DFT results

amorphous Si3N4 with 4.3 NH2 and 4.3 NH per nm², reaction [C2H3O2]* + MoO2(acac)2 → acac* + [C2H3O2]MoO2(acac) (MoO2(acac)2 = bis(acetylacetonato)dioxomolybdenum) at a full inhibitor layer of acetic acid (bound by AcOH + NH2* → C2H3O2* + NH3; 4.3 per nm²), 1.16 nm² cell, gas at 10 Pa | transition-state theory on rev-vdW-DF2//r2SCAN+rVV10 (remark: not checked against measurements; a higher saddle may lie on the way; from a constrained structure, not a true saddle; its edge-sharing tetrahedra may be unusually reactive; one patch of a glass that a learned potential made; the slab has a lower form; with estimated vibrations) | log10 of the first-order rate constant for reaction of the adsorbed species, in s⁻¹, at 250 °C: -17.9
bare W(110), reaction [C5H13O2Si]* + Hf(OtBu)4 → OtBu* + [C5H13O2Si]Hf(OtBu)3* (Hf(OtBu)4 = tetrakis(tert-butoxo)hafnium) at a full inhibitor layer of trimethoxy(propyl)silane (bound by Si(nPr)(OMe)3 → SiC5H13O2* + CH2O* + ½ H2; 2.0 per nm²), 1.48 nm² cell, gas at 10 Pa | transition-state theory on rev-vdW-DF2//r2SCAN+rVV10 (remark: not checked against measurements; from a constrained structure, not a true saddle; with estimated vibrations) | log10 of the first-order rate constant for reaction of the adsorbed species, in s⁻¹, at 250 °C: -41.5
amorphous HfO2 surface with an OH density of 6.7 nm⁻², reaction [C4H9N]H* + Hf(NMe2)4 → [C4H9N]Hf(NMe2)3* + HNMe2 (Hf(NMe2)4 = tetrakis(dimethylamido)hafnium) at a full inhibitor layer of butylamine (bound by BuNH2 + OH* → C4H10N* + H2O; 4.2 per nm²), 1.19 nm² cell, gas at 10 Pa | transition-state theory on optB88-vdW//r2SCAN+rVV10 (remark: not checked against measurements; one patch of a glass that a learned potential made; with estimated vibrations) | log10 of the first-order rate constant for reaction of the adsorbed species, in s⁻¹, at 250 °C: -16.0
bare Ru(0001), reaction [C2F3O2]* + Hf(NMe2)4 → NMe2* + [C2F3O2]Hf(NMe2)3* (Hf(NMe2)4 = tetrakis(dimethylamido)hafnium) at a full inhibitor layer of CF3COOH (bound by CF3COOH → C2O2F3* + ½ H2; 6.3 per nm²), less one molecule per cell,, 1.57 nm² cell, gas at 10 Pa | transition-state theory on optB88-vdW//r2SCAN+rVV10 (remark: not checked against measurements; from a constrained structure, not a true saddle; the adsorbed precursor is ionized, so this holds only at about one per cell; with estimated vibrations) | log10 of the first-order rate constant for reaction of the adsorbed species, in s⁻¹, at 250 °C: -7.4
amorphous SiO2 surface with an OH density of 4.1 nm⁻², reaction O-[C5H13O2Si]* + HfCp(NMe2)3 → O-Hf(C5H5)(NMe2)2* + [C5H13O2Si]NMe2 (HfCp(NMe2)3 = (cyclopentadienyl)tris(dimethylamido)hafnium) at a full inhibitor layer of trimethoxy(propyl)silane (bound by Si(nPr)(OMe)3 + H* → SiC5H13O2* + CH4O; 2.8 per nm²), 1.45 nm² cell, gas at 10 Pa | transition-state theory on rev-vdW-DF2//r2SCAN+rVV10 (remark: not checked against measurements; from a constrained structure, not a true saddle; one patch of a glass that a learned potential made; the slab has a lower form; with estimated vibrations) | log10 of the first-order rate constant for reaction of the adsorbed species, in s⁻¹, at 250 °C: -34.4
clean Cu(111), reaction Ru(EtCp)2 → Ru(EtCp)* + EtCp* (Ru(EtCp)2 = bis(ethylcyclopentadienyl)ruthenium) at a full inhibitor layer of methanesulfonic acid (bound by MeSO3H → CH3SO3* + ½ H2; 5.4 per nm²), less one molecule per cell,, 1.48 nm² cell, gas at 10 Pa | transition-state theory on optB88-vdW//r2SCAN+rVV10 (remark: not checked against measurements; a surface atom is drawn up, over an unknown barrier; from a constrained structure, not a true saddle; the inhibitors move aside, over an unknown barrier; the reference layer relaxed to a lower form; with estimated vibrations) | log10 of the first-order rate constant for reaction of the adsorbed species, in s⁻¹, at 250 °C: -9.7
amorphous Al2O3 with 7.2 OH per nm², reaction Mo(CO)6 → Mo(CO)5* + CO at a full inhibitor layer of methanesulfonic acid (bound by MeSO3H + OH* → CH3SO3* + H2O; 3.6 per nm²), less one molecule per cell,, 1.11 nm² cell, gas at 10 Pa | transition-state theory on ωB97M-V//r2SCAN+rVV10 (remark: not checked against measurements; from a constrained structure, not a true saddle; one patch of a glass that a learned potential made; the slab has a lower form; with estimated vibrations) | log10 of the first-order rate constant for reaction of the adsorbed species, in s⁻¹, at 250 °C: -4.0
amorphous TiO2 surface with an OH density of 4.1 nm⁻², reaction O-[C4H12NSi]* + TiCl4 → O-TiCl3* + [C4H12NSi]Cl* at a full inhibitor layer of bis(dimethylamino)dimethylsilane (bound by SiMe2(NMe2)2 + H* → SiC4H12N* + C2H7N; 2.0 per nm²), less one molecule per cell,, 1.46 nm² cell, gas at 10 Pa | transition-state theory on HSE06-D3(BJ)//r2SCAN+rVV10 (remark: not checked against measurements; one patch of a glass that a learned potential made; with estimated vibrations) | log10 of the first-order rate constant for reaction of the adsorbed species, in s⁻¹, at 250 °C: 2.8
(110)-oriented silicon terminated with one hydrogen per topmost surface atom, reaction Si-H* + SiH3Cl → Si-SiH3* + HCl, 1.25 nm² cell, gas at 10 Pa | transition-state theory on optB88-vdW//r2SCAN+rVV10 (remark: r2SCAN+rVV10 missed its lab check on sticking probabilities; with estimated vibrations) | log10 of the first-order rate constant for reaction of the adsorbed species, in s⁻¹, at 250 °C: -9.7
H/Si0.5Ge0.5(100)-(2×1) (two H per dimer, one on each atom), reaction Ge-H* + SiHCl3 → Ge-SiHCl2* + HCl, 1.22 nm² cell, gas at 10 Pa | transition-state theory on optB88-vdW//r2SCAN+rVV10 (remark: r2SCAN+rVV10 missed its lab check on sticking probabilities; an upper limit; one random arrangement of the alloy; other bonds change too; with estimated vibrations) | log10 of the first-order rate constant for reaction of the adsorbed species, in s⁻¹, at 250 °C: -2.7
amorphous WO3 with 4.1 OH per nm² (a model of tungsten's native oxide), reaction O-[C4H13NSi]* + HfCl4 → O-HfCl3* + [C4H13NSi]Cl at a full inhibitor layer of bis(dimethylamino)dimethylsilane (bound by SiMe2(NMe2)2 + 2 H* → SiC4H13N* + C2H7N; 2.0 per nm²), less one molecule per cell,, 1.46 nm² cell, gas at 10 Pa | transition-state theory on optB88-vdW//r2SCAN+rVV10 (remark: not checked against measurements; an upper limit; one patch of a glass that a learned potential made; the product isn't quite the equation's; with estimated vibrations) | log10 of the first-order rate constant for reaction of the adsorbed species, in s⁻¹, at 250 °C: -18.7
clean Mo(110), reaction MoCp2H2 → C10H11Mo* + H* (by C-H scission; MoCp2H2 = bis(cyclopentadienyl)dihydridomolybdenum) at a full inhibitor layer of butanethiol (bound by BuSH → C4H9S* + ½ H2; 5.9 per nm²), 1.54 nm² cell, gas at 10 Pa | transition-state theory on optB88-vdW//r2SCAN+rVV10 (remark: not checked against measurements; a structure isn't fully relaxed; from a constrained structure, not a true saddle; the inhibitors move aside, over an unknown barrier; with estimated vibrations) | log10 of the first-order rate constant for reaction of the adsorbed species, in s⁻¹, at 250 °C: -38.3